Task: estimate the r²SCAN result for a neutral Ti interstitial in MgZr2Ti [P4/mmm] (36-atom cell).
Answer: density of electronic states g(E) within roughly 0.4 eV on either side of the Fermi level 0.854 states/eV per atom

Task: estimate the WC result for fluorite-type PtGa2 (remark: doubtful).
Answer: density of electronic states g(E) within roughly 0.4 eV on either side of the Fermi level 0.371 states/eV per atom

Task: estimate the HSEsol result for monoclinic Mg6InGa5 [C2/m].
Answer: density of electronic states g(E) within roughly 0.4 eV on either side of the Fermi level 0.295 states/eV per atom

Task: estimate the r2SCAN+D3(BJ) result for a neutral Ga vacancy (next to 7 Rh and 1 Ru) in RuRh2Ga3 [P-3m1] (36-atom cell) (remark: doubtful).
Answer: density of electronic states g(E) within roughly 0.4 eV on either side of the Fermi level 0.320 states/eV per atom

Task: estimate the GGA-PBEsol result for neutral antisite niobium on the aluminum sublattice in tetragonal Nb4Mn5Al [P4/mmm] (supercell of 40 atoms).
Answer: density of electronic states g(E) within roughly 0.4 eV on either side of the Fermi level 0.826 states/eV per atom

Q: What does r2SCAN+rVV10 give for rhombohedral Fe2O3 [R-3c]?
A: The density of electronic states g(E) within roughly 0.4 eV on either side of the Fermi level is 0.177 states/eV per atom, the spin polarisation in the vicinity of the Fermi level is -23.32 % and the highest spin magnetic moment among all atomic sites is 4.071 μB.
As measured, it has an ordered moment of 5 μB (α, corundum, for Fe).

Q: What does r2SCAN+rVV10+SOC give for neutral antisite gold on the palladium sublattice (next to 2 Au, 6 Pd and 4 Ta) in tetragonal Ta3Pd7Au2 [I4/mmm] (supercell of 24 atoms)?
A: The density of electronic states g(E) within roughly 0.4 eV on either side of the Fermi level is 0.497 states/eV per atom.

Task: estimate the AM05 result for a neutral O interstitial in HfZr3Sb2As2 [P3m1] (32-atom cell).
Answer: density of electronic states g(E) within roughly 0.4 eV on either side of the Fermi level 0.350 states/eV per atom

Q: What does TASK give for Nb2WSe2Te4 [P3m1]?
A: The density of electronic states g(E) within roughly 0.4 eV on either side of the Fermi level is 0.535 states/eV per atom.

Q: What does GGA-PBEsol give for orthorhombic Hf4IrZn3 [Pmmm]?
A: The density of electronic states g(E) within roughly 0.4 eV on either side of the Fermi level is 0.552 states/eV per atom.

Q: What does SOGGA11 give for Sc substituting for Zr (site 2 of 4) in Zr4V3N7 [R3m] (25% Sc)?
A: The density of electronic states g(E) within roughly 0.4 eV on either side of the Fermi level is 0.529 states/eV per atom.

Q: What does r2SCAN+D3(BJ) give for Te substituting for Se (site 1 of 2) in 4Hb-TaSe2 [P63/mmc] (1 in 24)?
A: The density of electronic states g(E) within roughly 0.4 eV on either side of the Fermi level is 0.530 states/eV per atom.

Q: What does GGA-PBEsol give for orthorhombic Bi4SO3Te2 [C222]?
A: The density of electronic states g(E) within roughly 0.4 eV on either side of the Fermi level is 0.145 states/eV per atom.

Task: estimate the HSE06 result for neutral nitrogen at an interstitial site in cubic VNi3Se4 [P-43m] (supercell of 32 atoms).
Answer: density of electronic states g(E) within roughly 0.4 eV on either side of the Fermi level 0.454 states/eV per atom

Q: What does HSE06 give for cubic Sm3YRh4 [Im-3m]?
A: The density of electronic states g(E) within roughly 0.4 eV on either side of the Fermi level is 1.098 states/eV per atom, the spin polarisation in the vicinity of the Fermi level is 65.76 %, the highest spin magnetic moment among all atomic sites is 5.681 μB and the ΔH_mix relative to SmRh (Pm-3m) and YRh (Pm-3m) is 2.582 meV atom⁻¹.

Q: What does r²SCAN give for a tungsten atom occupying a zirconium lattice site (13-fold site) in monoclinic Zr3Ni2Si4 [C2/m] (1 in every 9 substituted)?
A: The density of electronic states g(E) within roughly 0.4 eV on either side of the Fermi level is 0.379 states/eV per atom.

Q: What does r²SCAN give for an aluminum atom occupying a germanium lattice site in hexagonal Nb4GeC2Sb [P-6m2] (1 in every 4 substituted)?
A: The density of electronic states g(E) within roughly 0.4 eV on either side of the Fermi level is 0.450 states/eV per atom.

Q: What does HSE06 give for a vanadium atom occupying a titanium lattice site (site 2 of 2) in γ-Ti3O5 [C2/c] (1 in every 12 substituted)?
A: The density of electronic states g(E) within roughly 0.4 eV on either side of the Fermi level is 0.041 states/eV per atom, the spin polarisation in the vicinity of the Fermi level is 9.78 %, the net spin magnetization integrated over the cell is 1 μB and the highest spin magnetic moment among all atomic sites is 2.091 μB.

Task: estimate the rVV10 result for Hf4VS8Se2 [Cm].
Answer: density of electronic states g(E) within roughly 0.4 eV on either side of the Fermi level 0.293 states/eV per atom, spin polarisation in the vicinity of the Fermi level 71.69 % and highest spin magnetic moment among all atomic sites 1.083 μB

Task: estimate the GGA-PBEsol result for a ruthenium atom occupying a copper lattice site in rhombohedral Nb3Mo3CoCu [R3] (1 in every 4 substituted).
Answer: density of electronic states g(E) within roughly 0.4 eV on either side of the Fermi level 1.076 states/eV per atom, spin polarisation in the vicinity of the Fermi level 1.35 %, net spin magnetization integrated over the cell 3.917 μB and highest spin magnetic moment among all atomic sites 0.713 μB

Q: What does LDA give for a gallium atom occupying a magnesium lattice site in tetragonal MgCu2Zn4 [I4/mmm] (1 in every 4 substituted)?
A: The density of electronic states g(E) within roughly 0.4 eV on either side of the Fermi level is 0.311 states/eV per atom.

Q: What does HSEsol give for Hg substituting for Zn in MgAgZn2Se4 [I-42m] (1 in 8)?
A: The density of electronic states g(E) within roughly 0.4 eV on either side of the Fermi level is 0.433 states/eV per atom.

Task: estimate the HSE06 result for tetragonal NiAu2Zn3 [P4/mmm].
Answer: density of electronic states g(E) within roughly 0.4 eV on either side of the Fermi level 0.270 states/eV per atom

Q: What does r2SCAN+SOC give for PtSTe [Pm]?
A: The density of electronic states g(E) within roughly 0.4 eV on either side of the Fermi level is 0.312 states/eV per atom.

Q: What does r²SCAN give for RhNbSe2Te2 [Pm]?
A: The density of electronic states g(E) within roughly 0.4 eV on either side of the Fermi level is 0.218 states/eV per atom.

Task: estimate the r²SCAN result for trigonal Zr3CoAl3Sn2 [P31m].
Answer: density of electronic states g(E) within roughly 0.4 eV on either side of the Fermi level 0.412 states/eV per atom, spin polarisation in the vicinity of the Fermi level -3.85 % and highest spin magnetic moment among all atomic sites 1.088 μB

Task: estimate the GGA-PBEsol result for rhombohedral Hf2PSe [R3m].
Answer: density of electronic states g(E) within roughly 0.4 eV on either side of the Fermi level 0.564 states/eV per atom

Task: estimate the r2SCAN+D3(BJ)-ATM result for I substituting for S in LaCu2Bi2S2O4 [C2/m] (1 in 8).
Answer: density of electronic states g(E) within roughly 0.4 eV on either side of the Fermi level 0.273 states/eV per atom

Q: What does HSE06 give for Sc substituting for W in WP2 [C2/m] (25% Sc) (remark: doubtful: the average over energy may be far from the value at the Fermi level itself, and can even change the other way)?
A: The density of electronic states g(E) within roughly 0.4 eV on either side of the Fermi level is 0.229 states/eV per atom.

Q: What does r²SCAN give for a silver atom occupying a rhodium lattice site (site 2 of 3) in tetragonal W4Rh5Zn [P4/mmm] (x_Ag = 10%)?
A: The density of electronic states g(E) within roughly 0.4 eV on either side of the Fermi level is 0.529 states/eV per atom.

Task: estimate the r²SCAN result for a hafnium atom occupying a zirconium lattice site (site 2 of 3) in monoclinic Zr3Ta4C7 [Cm] (1 in every 9 substituted).
Answer: density of electronic states g(E) within roughly 0.4 eV on either side of the Fermi level 0.256 states/eV per atom

Task: estimate the r²SCAN result for tetragonal Nb2CoPt [P4/mmm].
Answer: density of electronic states g(E) within roughly 0.4 eV on either side of the Fermi level 0.763 states/eV per atom